DFT results

formula & method & remark & n-type SBH [eV] & p-type SBH [eV] \\
\hline
W(100) (Pm$\bar{3}$n) contact to CdO(100) (Fm$\bar{3}$m) & r2SCAN+rVV10 with HSE06 band edges & this method failed a lab check: a barrier's change between two metals on one substrate & -1.46 & 2.34 \\
Zr2Si on c-BN(001) & r2SCAN with HSE06 band edges & this method failed its lab check & 2.92 & 2.86 \\
Zr$_{3}$Cu$_{4}$Si$_{2}$/Ge(110) contact & r2SCAN with HSE06 band edges & this method failed its lab check & 0.50 & 0.15 \\
HfMo$_{2}$/Ge(111) contact & r2SCAN with HSE06 band edges & this method failed its lab check & 0.43 & 0.22 \\
LaSb(100) (Fm$\bar{3}$m) contact to BeTe(100) (F$\bar{4}$3m) & r2SCAN+rVV10 with HSE06 band edges & this method failed a lab check: a barrier's change between two metals on one substrate & 1.52 & 0.86 \\
Ni$_{2}$In$_{3}$/InP(001) contact & r2SCAN with HSE06 band edges & this method failed its lab check & 0.42 & 0.92 \\
YIr/GaN(10$\bar{1}$0) contact & r2SCAN with HSE06 band edges & this method failed its lab check & 0.65 & 2.50 \\
Ni$_{3}$Si/Si(001) contact, with segregated Sb & r2SCAN with HSE06 band edges & this method failed its lab check & 0.34 & 0.78 \\